formula	case	functional	distance between Mg and its nearest neighbor O in the +1 charge state [angstrom]	off-center displacement of Mg (charge state +1) [angstrom]	distance between Mg and its nearest neighbor O in the 0 charge state [angstrom]	off-center displacement of Mg (charge state 0) [angstrom]	distance between Mg and its nearest neighbor O in the -2 charge state [angstrom]	off-center displacement of Mg (charge state -2) [angstrom]
rhombohedral BaTiO3	Mg at the Ti position (Mg(Ti))	DD-RSH-CAM	1.91	0.45	2.00	0.30	2.12	0.11